DFT results

Calculations on (Lu, Ta) co-doped rutile TiO2 with 1 Lu and 1 Ta on Ti sites in 8 formula units (most stable of the configurations tested, unstressed, monoclinic Cm, axes as in ideal rutile with a ≤ b) with PBEsol on r2SCAN+rVV10 geometries (remark: not checked against measurements) yield an a-axis Born effective charge averaged over the Ta atoms of 7.02 e, a bb component of the Born effective charge tensor averaged over Ta sites of 7.02 e, a ⟨Z*cc⟩ of Ta of 8.56 e, an a-axis Born effective charge averaged over the O atoms of -2.90 e, a bb component of the Born effective charge tensor averaged over O sites of -2.90 e and a ⟨Z*cc⟩ of O of -3.46 e. With PBEsol on r2SCAN+rVV10 geometries, we obtain for anatase TiO2:Be,Ta (1 Be and 2 Ta at Ti sites, 16-formula-unit cell) (most stable of the configurations tested, unstressed, P1 space group, axes in the ideal anatase setting with a ≤ b) (remark: not checked against measurements) an a-axis Born effective charge averaged over the Ta atoms of 7.79 e, a bb component of the Born effective charge tensor averaged over Ta sites of 7.25 e, a ⟨Z*cc⟩ of Ta of 6.48 e, an a-axis Born effective charge averaged over the Ti atoms of 6.37 e, a bb component of the Born effective charge tensor averaged over Ti sites of 6.33 e and a ⟨Z*cc⟩ of Ti of 5.59 e. With PBEsol on r2SCAN+rVV10 geometries, we obtain for the 8-formula-unit perovskite SrHfO3 cell containing 1 Y and 1 Ta in place of Hf atoms (most stable configuration found, fully relaxed, P-1 symmetry, pseudocubic a ≤ b ≤ c) (remark: not checked against measurements) an a-axis Born effective charge averaged over the Ta atoms of 6.98 e, a bb component of the Born effective charge tensor averaged over Ta sites of 6.93 e, a ⟨Z*cc⟩ of Ta of 6.66 e, an a-axis Born effective charge averaged over the Y atoms of 4.32 e, a bb component of the Born effective charge tensor averaged over Y sites of 4.39 e and a ⟨Z*cc⟩ of Y of 4.39 e. Calculations on (In, Ta) co-doped rutile TiO2 with 1 In and 1 Ta on Ti sites in 8 formula units (most stable configuration found, cell and ions fully relaxed, P1 symmetry, ideal rutile axes (a ≤ b)) with PBEsol on r2SCAN+rVV10 geometries (remark: not checked against measurements; functionals give different space groups) yield an a-axis Born effective charge averaged over the Ta atoms of 7.14 e, a bb component of the Born effective charge tensor averaged over Ta sites of 7.14 e, a ⟨Z*cc⟩ of Ta of 8.55 e, an a-axis Born effective charge averaged over the O atoms of -2.92 e, a bb component of the Born effective charge tensor averaged over O sites of -2.92 e and a ⟨Z*cc⟩ of O of -3.46 e. Calculations on the 8-formula-unit perovskite SrHfO3 cell containing 1 Al and 1 Ta in place of Hf atoms (most stable configuration found, fully relaxed, P-1 symmetry, pseudocubic a ≤ b ≤ c) with PBEsol on r2SCAN+rVV10 geometries (remark: not checked against measurements) yield an a-axis Born effective charge averaged over the Ta atoms of 7.04 e, a bb component of the Born effective charge tensor averaged over Ta sites of 6.97 e, a ⟨Z*cc⟩ of Ta of 6.16 e, an a-axis Born effective charge averaged over the Al atoms of 3.58 e, a bb component of the Born effective charge tensor averaged over Al sites of 3.58 e and a ⟨Z*cc⟩ of Al of 3.93 e. With PBEsol on r2SCAN+rVV10 geometries, we obtain for (Al, Ta) co-doped rutile TiO2 with 1 Al and 1 Ta on Ti sites in 8 formula units (film orientation: (001), biaxial strain: +2%, space group: Cm, configuration: lowest in energy found, axes: ideal rutile cell with a ≤ b) (remark: not checked against measurements) an a-axis Born effective charge averaged over the Ta atoms of 6.76 e, a bb component of the Born effective charge tensor averaged over Ta sites of 6.76 e, a ⟨Z*cc⟩ of Ta of 8.61 e, an a-axis Born effective charge averaged over the O atoms of -2.74 e, a bb component of the Born effective charge tensor averaged over O sites of -2.74 e and a ⟨Z*cc⟩ of O of -3.40 e. Calculations on the 8-formula-unit perovskite BaTiO3 cell containing 1 Mg and 2 Ta in place of Ti atoms (zero-stress geometry with Cm symmetry, lowest-energy atomic arrangement found, axes chosen so that apc ≤ bpc ≤ cpc) with PBEsol on r2SCAN+rVV10 geometries (remark: not checked against measurements) yield an a-axis Born effective charge averaged over the Ta atoms of 7.77 e, a bb component of the Born effective charge tensor averaged over Ta sites of 6.80 e, a ⟨Z*cc⟩ of Ta of 6.80 e, an a-axis Born effective charge averaged over the Ti atoms of 5.90 e, a bb component of the Born effective charge tensor averaged over Ti sites of 6.08 e and a ⟨Z*cc⟩ of Ti of 6.08 e. With PBEsol on r2SCAN+rVV10 geometries, we obtain for rutile TiO2 with 2 Mg for Ti and 4 Ta for Ti in 12 formula units (lowest arrangement found, stress-free, space group Cmmm, the ideal rutile cell's axes a ≤ b) (remark: not checked against measurements) an a-axis Born effective charge averaged over the Ta atoms of 7.86 e, a bb component of the Born effective charge tensor averaged over Ta sites of 7.86 e, a ⟨Z*cc⟩ of Ta of 7.01 e, an a-axis Born effective charge averaged over the O atoms of -2.91 e, a bb component of the Born effective charge tensor averaged over O sites of -2.91 e and a ⟨Z*cc⟩ of O of -3.22 e. With PBEsol on r2SCAN+rVV10 geometries, we obtain for anatase TiO2:Ga,Ta (3 Ga and 3 Ta at Ti sites, 8-formula-unit cell) (stress-free P1 structure, one SQS configuration, indexed on the ideal anatase cell with a ≤ b) (remark: not checked against measurements) an a-axis Born effective charge averaged over the Ta atoms of 6.52 e, a bb component of the Born effective charge tensor averaged over Ta sites of 7.23 e, a ⟨Z*cc⟩ of Ta of 5.94 e, an a-axis Born effective charge averaged over the Ti atoms of 5.86 e, a bb component of the Born effective charge tensor averaged over Ti sites of 6.87 e and a ⟨Z*cc⟩ of Ti of 4.77 e. With PBEsol on r2SCAN+rVV10 geometries, we obtain for anatase TiO2:Ga,Ta (1 Ga and 1 Ta at Ti sites, 16-formula-unit cell) (stress-free orthorhombic cell (Pmm2), most stable ordering examined, axes of the anatase prototype with a ≤ b) (remark: not checked against measurements) an a-axis Born effective charge averaged over the Ta atoms of 7.33 e, a bb component of the Born effective charge tensor averaged over Ta sites of 6.14 e, a ⟨Z*cc⟩ of Ta of 6.86 e, an a-axis Born effective charge averaged over the O atoms of -3.17 e, a bb component of the Born effective charge tensor averaged over O sites of -3.15 e and a ⟨Z*cc⟩ of O of -2.78 e. Calculations on (Ga, Ta) co-doped rutile TiO2 with 1 Ga and 1 Ta on Ti sites in 8 formula units (most stable of the configurations tested, unstressed, monoclinic Cm, axes as in ideal rutile with a ≤ b) with PBEsol on r2SCAN+rVV10 geometries (remark: not checked against measurements) yield an a-axis Born effective charge averaged over the Ta atoms of 7.22 e, a bb component of the Born effective charge tensor averaged over Ta sites of 7.22 e, a ⟨Z*cc⟩ of Ta of 8.60 e, an a-axis Born effective charge averaged over the O atoms of -2.94 e, a bb component of the Born effective charge tensor averaged over O sites of -2.94 e and a ⟨Z*cc⟩ of O of -3.46 e.